Y3Sc2InN6 (Cm, No. 8) was studied in r2SCAN meta-GGA, where its mean bond length between the In site and its 5 nearest neighbours equals 2.352 Å. Within PBE+D3(BJ), InSb3STe2Se3 (Cm, No. 8) is found to have a mean bond length between the In site and its 5 nearest neighbours of 2.797 Å.